Calculated properties

B3 In1 N3 P1 [Pmm2] | PBE+D3(BJ) | volume: 12.3 Å^3/atom
In2BAs3 [P3m1] | DFT-PBEsol | density ρ: 5.543 g/cm^3 | mean distance to the closest neighbouring atom: 2.359 Å | cell parameter a: 4.001 Å | c-axis lattice parameter: 10.05 Å | average of the 4 shortest interatomic distances from the In site: 2.569 Å